Calculated properties

formula, symmetry, functional, remark, calculated binding energy of the exciton that the optical gap counts [eV]
trigonal ZrSeS, P3m1, the Wannier-Mott model (on r²SCAN's masses and permittivity), by the Wannier-Mott model, 0.05
Nowotny–Juza ZnLiN, -, the Wannier-Mott model (on r²SCAN's masses and permittivity), by the Wannier-Mott model, 0.03
monoclinic copper palladium chloride Cu₂PdCl₄, P2₁/c, the Wannier-Mott model (on r²SCAN's masses and permittivity), by the Wannier-Mott model, 0.07
Mg2NiH4, C2/c, the Wannier-Mott model (on r²SCAN's masses and permittivity), by the Wannier-Mott model, 0.12
triclinic RuSi₄P₄, P1, the Wannier-Mott model (on r²SCAN's masses and permittivity), -, 0.01
LiZn2InSe4, Pc, the Wannier-Mott model (on r²SCAN's masses and permittivity), -, 0.05